Simulation summary

- Mg2P2O7 (C2/m), on the lattice of Mg2As2O7: DFT-PBEsol computed minimum direct band gap 4.761 eV
- FeVO3 (R3c), -3% biaxial strain in the (0001) plane: SevenNet-l3i5 (machine-learned potential) mean atomic volume 10.2 Å3/atom
- Rb2PdC2 (No. 164), at the lattice parameters of K2PdC2: DFT (LDA) elastic stiffness constant C33 314.8 GPa, elastic stiffness constant C44 8.17 GPa, VRH Poisson's ratio 0.360
- Ca3SbPO8 (No. 160): DFT-PBEsol unit-cell edge length a 5.582 angstrom, c-axis length 18.71 angstrom, ρ 3.957 g cm⁻³, mean nearest-neighbour distance 1.837 angstrom
- HfTi5C2N2 (No. 5): MACE-MPA-0 (machine-learned potential) (remark: without LO-TO splitting) highest phonon wavenumber at q = 0 (without LO–TO splitting) 601 cm-1
- InFe2GaO5 (No. 15): PBE+U mean atomic volume 12.7 Å3/atom
- MgZrAgTl (No. 216): PET-OMat-S (machine-learned potential) minimum optical phonon frequency ω_min at the Γ point (imaginary modes negative) 86.18 cm-1
- ordered Sn0.25Si0.25Ge0.5 (No. 156): DFT-PBEsol density of electronic states g(E) within roughly 0.2 eV on either side of the Fermi level 0.060 states/eV per atom